Simulation summary

crystal & space group & case & method & remark & result \\
\hline
monoclinic HfO2 & P21/c & Re on Hf's site, net spin 1 μB at charge -2 and 0 μB at charge -3, in a metastable form at charge -2 & DD-r2SCAN & one charge is never the lowest (negative U); the host also self-traps holes; such values missed their lab check & luminescence band width at 0 K for capture of a hole by the defect with charge -3 0.49 eV \\
Si & - & complex of the Fe interstitial and the H interstitial, overall spin moment 3 μB when the defect charge is +2, 2 μB when it is +1, metastable arrangement when it is +2 & HISS & such values missed their lab check & emission FWHM at 0 K for electron capture in charge state +2 0.11 eV \\
beta-Si3N4 & P63/m & interstitial Ti, net spin 3 μB at charge +1 and 2 μB at charge 0 & r²SCAN & one charge is never the lowest (negative U); such values missed their lab check & luminescence band width at 0 K for capture of a hole by the defect with charge 0 0.54 eV \\